First-principles data

Compound & Case & Theory & Remark & Transition-state destabilization relative to the clean surface, both energies referenced to the gas (positive = less stable) [eV] \\
\hline
loss of one H atom from adsorbed HCHO to the Ir(111) surface, leaving HCO* and H*, at a CO precoverage of 7.8 per nm² & 1.03 nm² cell & r2SCAN+rVV10//rev-vdW-DF2 & the same calculation in rev-vdW-DF2 missed its lab check on clean surfaces' barriers; the layer rearranges into a higher form than its reference, and a lower one may exist; the saddle is mainly another motion than the bond's breaking; the clean surface's value is doubtful & 0.31 \\